DFT results

Within HSE06 on r²SCAN+rVV10 geometries, an isolated slab with 3 metal-atom layers built from bulk P21/c HfO2 in the (001) orientation (pristine surface) (remark: this method missed its lab check; it may have no barrier to the lower form; only metastable; the k-mesh can miss a band edge) is found to have an ionization energy from the bulk VBM at the surface with the higher vacuum level of 8.58 eV and an IP (bulk VBM, lower-vacuum-level side) of 8.35 eV.

Within one-shot HSE06 on r²SCAN+rVV10 orbitals and geometries, an isolated slab with 6 metal-atom layers built from bulk P21/c ZrO2 in the (100) orientation (-1.5% in-plane biaxial strain, unpassivated) (remark: not checked against measurements; the k-mesh can miss a band edge) is found to have an ionisation potential averaged over the two faces of 8.27 eV, an EA (average of both surfaces) of 3.00 eV and a theoretical energy gap (counting any surface states) of 5.26 eV.

Within one-shot HSE06 on r²SCAN+rVV10 orbitals and geometries, a free-standing Hf0.5Zr0.5O2 slab (parent phase: non-polar orthorhombic Pbcn, orientation: (010), cation layers: 4) (hkl relative to a 4.9 Å × 5.7 Å × 5.2 Å cell, alternating Hf and Zr cation planes, unpassivated) (remark: not checked against measurements; the k-mesh can miss a band edge) is found to have an ionization energy of the surface with the higher vacuum level of 8.04 eV, an ionization energy of the surface with the lower vacuum level of 7.88 eV, an E_EA on the high-vacuum-level side of the film of 2.52 eV, an electron affinity E_ea of the termination with the lower vacuum energy of 2.36 eV and a theoretical energy gap (counting any surface states) of 5.52 eV.